Computed values

Crystal & Space group & Case & Functional & Result \\
\hline
Zn2Ga3AlO8 & R-3m & +1.5% biaxial strain in the (0001) plane & DFT-PBEsol & calculated band-gap energy 2.64 eV \\
In3 Ru1 & #136 & +3.6% equibiaxial strain in (001) & DFT-PBEsol & E_strain 22.16 meV per atom; avg. in-plane stress (+ = tension) 4.400 GPa \\